{"formula": "cubic Al", "sg": "Fm-3m", "case": "I at a vacancy trap site, exposed to I2 gas at 1 bar, equilibrium vacancy population, compound formation suppressed", "xc": "PBEsol on rescaled r2SCAN geometries", "remark": "not checked against measurements", "log₁₀ solubility of I (I/host atomic ratio) at 100 °C": -36.5, "log₁₀ solubility of I (I/host atomic ratio) at 400 °C": -22.2, "log₁₀ solubility of I (I/host atomic ratio) at 800 °C": -15.5}
{"formula": "trigonal Ni2Al3", "sg": "P-3m1", "case": "iodine interstitial (I_{i}), I kicks out one Al and occupies its site, I2 partial pressure of 1 bar, neglecting compound formation", "xc": "RPBE on rescaled r2SCAN geometries", "remark": "not checked against measurements; the lowest interstitial has a host atom off its site, which may take a high barrier to reach; in the undisturbed crystal it would dissolve less, bind to vacancies much more strongly and perhaps move faster", "log₁₀ solubility of I (I/host atomic ratio) at 100 °C": -63.8, "log₁₀ solubility of I (I/host atomic ratio) at 400 °C": -37.2, "log₁₀ solubility of I (I/host atomic ratio) at 800 °C": -24.8}